Computed values

At the DFT (PBEsol) level, Be2PbS3 in P-3m1 shows an enthalpy of formation of -0.5 eV atom⁻¹.
At the DFT (PBEsol) level, ScMg₃ in #194 shows an enthalpy of formation of 0.0 eV atom⁻¹.
At the PET-OMat-S (machine-learned potential) level, Na₂LiSbSe₄ in #82 (remark: doubtful: the cell is unstable against strain in DFT) shows a stiffness matrix element C11 of 37.89 GPa, a stiffness matrix element C12 of 13.95 GPa, a stiffness matrix element C13 of 17.07 GPa, a stiffness matrix element C33 of 13.49 GPa and a stiffness matrix element C44 of 8.66 GPa.
At the PET-OMat-S (machine-learned potential) level, HfZrRe₄ in #216 shows a bulk modulus B of 242 GPa.
At the rVV10 level, Pt2Se2ClF3 in P1 (remark: without LO-TO splitting) shows a maximum zone-center phonon frequency (no LO-TO splitting) of 404 cm-1.
At the DFT (PBEsol) level, ZrRhAl₂ in #123 shows a stiffness matrix element C13 of 99.39 GPa, a stiffness matrix element C33 of 216.6 GPa, a stiffness matrix element C44 of 96.84 GPa, a Drude ħω_p (rms average over x, y and z) of 4.911 eV, an ωp (basal plane) of 5.467 eV and a Drude ħω_p (c-axis component) of 3.548 eV.
According to DFT (PBEsol), TiTaWAl in #99 has a lowest zone-centre optic mode frequency (negative when imaginary) of 131.2 cm-1, a 300 K lattice-scattering resistivity in the basal plane of 41.81 μΩ·cm, a 300 K lattice-scattering resistivity along c of 53.25 μΩ·cm, a λep of 0.451 and a mean free path of electrons at 300 K of 4.761 nm.
According to rev-vdW-DF2, SnPbGe₂ in #156 has a volume of 32 Å3/atom.